Computed values

Ba4SbTe2Cl(1 0 0) surface in I4/mmm, thickness t = 13.7 Å; r2SCAN; valence band maximum below the vacuum level 3.34 eV
MgNiO3(1 0 0) surface in Pnma, thickness t = 10.2 Å; HSEsol (remark: doubtful: this k-mesh is coarse for a metal); valence band maximum below the vacuum level 7.52 eV